crystal & symmetry & system & functional & result \\
\hline
CNVZr & P4/nmm, no. 129 & - & HSE06 & density of states within about 0.2 eV of the Fermi energy 0.305 states/eV per atom \\
GePdSiZr & Pmn21, no. 31 & at the lattice parameters of ZrNiGeSi & HSE06 & density of states within about 0.2 eV of the Fermi energy 0.187 states/eV per atom \\
PdSb2 (palladium diantimonide) & Pnnm, no. 58 & - & vdW-DF2 & density of states within about 0.2 eV of the Fermi energy 0.478 states/eV per atom \\
V2W & Fd-3m, no. 227 & - & mBEEF & density of states within about 0.2 eV of the Fermi energy 0.518 states/eV per atom \\
Al5CoPt & Cm, no. 8 & at the lattice parameters of CoNiAl5 & HSE06 & density of states within about 0.2 eV of the Fermi energy 0.247 states/eV per atom \\
AlAs2B3P2 & P3m1, no. 156 & (0001) in-plane biaxial strain of +2% & LDA & density of states within about 0.2 eV of the Fermi energy 0.124 states/eV per atom; total energy per atom referenced to zero strain 7.983 meV per atom; mean biaxial stress (tension positive) 4.944 GPa \\
Cu2LaMg & Fm-3m, no. 225 & - & r2SCAN & density of states within about 0.2 eV of the Fermi energy 0.816 states/eV per atom; average Fermi velocity 4.184 10⁵ m/s \\
FeIrLaSi2 & I-4m2, no. 119 & - & HSE06 & density of states within about 0.2 eV of the Fermi energy 0.360 states/eV per atom; arithmetic mean of the Voigt and Reuss shear moduli 101.1 GPa; Young's modulus E in the Hill approximation 243.8 GPa; elastic stiffness coefficient c11 307.7 GPa; elastic stiffness coefficient c12 86.24 GPa; elastic stiffness coefficient c13 78.31 GPa \\
ThSi2-type yttrium disilicide & I41/amd, no. 141 & - & r2SCAN+SOC & density of states within about 0.2 eV of the Fermi energy 0.402 states/eV per atom \\
CuGaPPd4 & P4/mmm, no. 123 & - & PBEsol & density of states within about 0.2 eV of the Fermi energy 0.424 states/eV per atom; arithmetic mean of the Voigt and Reuss shear moduli 58.87 GPa; Young's modulus E in the Hill approximation 159.6 GPa; elastic stiffness coefficient c11 247.1 GPa; elastic stiffness coefficient c12 165.9 GPa; elastic stiffness coefficient c13 142.7 GPa \\
PtPd6Ag & Fm-3m & on the lattice of PtPd6Cu & WC & density of states within about 0.2 eV of the Fermi energy 1.440 states/eV per atom \\
Ga4Ni2Y & I4/mmm, no. 139 & - & HSE06 & density of states within about 0.2 eV of the Fermi energy 0.386 states/eV per atom \\
B4V3 & Immm, no. 71 & +2% axial strain along [100] at fixed cross-section & SOGGA11 & density of states within about 0.2 eV of the Fermi energy 0.479 states/eV per atom; total energy per atom referenced to zero strain 5.808 meV per atom; σ_uniaxial (tensile > 0) 10.65 GPa \\
InPdSn & F-43m, no. 216 & - & r2SCAN+D3(BJ)-ATM & density of states within about 0.2 eV of the Fermi energy 0.323 states/eV per atom; average Fermi velocity 10.94 10⁵ m/s \\
Mn2P & I4/mcm & +1.2% shear strain between [001] and [110] & MS-PBEl & density of states within about 0.2 eV of the Fermi energy 1.000 states/eV per atom; total energy per atom referenced to zero strain 0.734 meV per atom; τ 1.774 GPa \\
N3V4 & I4/mmm, no. 139 & at the lattice parameters of Nb4N3 & HSE06 & density of states within about 0.2 eV of the Fermi energy 0.617 states/eV per atom \\
Ba2LaZrO6 & C2/m & -2.4% uniaxial strain along [010], other dimensions held & optB86b-vdW & density of states within about 0.2 eV of the Fermi energy 0.993 states/eV per atom \\
TiIn4N5 & I-4m2 & - & TM & density of states within about 0.2 eV of the Fermi energy 0.232 states/eV per atom \\
Ga2MgTi & P4/mmm, no. 123 & +1.6% axial strain along [001] at fixed cross-section & HSE06 & density of states within about 0.2 eV of the Fermi energy 0.282 states/eV per atom; average Fermi velocity 6.837 10⁵ m/s; total energy per atom referenced to zero strain 2.241 meV per atom; σ_uniaxial (tensile > 0) 2.710 GPa \\
Al6RhTi & P4/mmm, no. 123 & - & optB88-vdW & density of states within about 0.2 eV of the Fermi energy 0.276 states/eV per atom \\
GeSn & R-3m, no. 166 & - & GAM & density of states within about 0.2 eV of the Fermi energy 0.193 states/eV per atom; average Fermi velocity 4.751 10⁵ m/s \\
Sr2CuO3 (distrontium cuprate) & Immm, no. 71 & (010) in-plane biaxial strain of -2% & rMS-RPBEl & density of states within about 0.2 eV of the Fermi energy 0.113 states/eV per atom; total energy per atom referenced to zero strain 7.610 meV per atom; mean biaxial stress (tension positive) -3.965 GPa \\
LaPt4Zn2 & I4/mmm, no. 139 & at the lattice parameters of LaNi4Zn2 & r2SCAN & density of states within about 0.2 eV of the Fermi energy 0.412 states/eV per atom \\
SrCaPtCu & F-43m & on the lattice of SrCaPtAu & LAK & density of states within about 0.2 eV of the Fermi energy 0.528 states/eV per atom; average Fermi velocity 6.003 10⁵ m/s \\
Co3NPt & Pm-3m, no. 221 & - & HSE06 & density of states within about 0.2 eV of the Fermi energy 0.199 states/eV per atom; spin polarisation near the Fermi level -55.51 %; highest spin moment of any atom 2.034 Bohr magnetons \\
Ni2PdRu & P4/mmm, no. 123 & at the lattice parameters of MnPdNi2 & PBEsol & density of states within about 0.2 eV of the Fermi energy 1.631 states/eV per atom; average Fermi velocity 2.738 10⁵ m/s; highest spin moment of any atom 0.000 Bohr magnetons \\
AgCdY2 & P4/mmm, no. 123 & (001) in-plane biaxial strain of -1.2% & HSE06 & density of states within about 0.2 eV of the Fermi energy 0.653 states/eV per atom; average Fermi velocity 4.722 10⁵ m/s; total energy per atom referenced to zero strain 2.813 meV per atom; mean biaxial stress (tension positive) -1.087 GPa \\
FPdSe2 & C2221, no. 20 & - & r2SCAN-L & density of states within about 0.2 eV of the Fermi energy 0.528 states/eV per atom \\
ScTe (scandium monotelluride) & P4/nmm, no. 129 & - & OFR2 & density of states within about 0.2 eV of the Fermi energy 0.629 states/eV per atom; average Fermi velocity 3.982 10⁵ m/s \\
TaNbRu4Rh2 & P4/mmm & - & BEEF-vdW & density of states within about 0.2 eV of the Fermi energy 1.023 states/eV per atom \\
NbRuSi & P-6m2 & on the lattice of NbRuGe & HSE06 & density of states within about 0.2 eV of the Fermi energy 0.384 states/eV per atom; average Fermi velocity 7.010 10⁵ m/s \\
W4Rh & I4/m & - & MS0 & density of states within about 0.2 eV of the Fermi energy 1.041 states/eV per atom \\